alpha-quartz SiO2 (P3221), B on Si's site next to interstitial H, charge -1, spin 1/2, about C1 symmetry, nucleus: O with 1 B at 1.47 Å and 1 Si at 1.58 Å, 2.35 Å from the atom with the most spin | PBEsol on HSE06 geometries (remark: this charge is never the stable one) | isotropic ¹⁷O hyperfine coupling a -4.65 MHz | axial ¹⁷O hyperfine coupling b (A∥ = a + 2b) -6.80 MHz | quadrupole coupling eQVzz/h of ¹⁷O -5.94 MHz | net spin on the atom (in its Voronoi cell) 0.037 electrons